tetragonal HfMn2Ga5 [I4/mmm]
functional: r²SCAN
bulk modulus: 99 GPa

V3S4 [C2/m]
functional: r²SCAN
bulk modulus: 84 GPa

kotulskite (PdTe) [P63/mmc]
functional: GGA-PBEsol
bulk modulus: 117 GPa

monoclinic Rh5Pt2 [C2/m]
functional: r²SCAN
bulk modulus: 280 GPa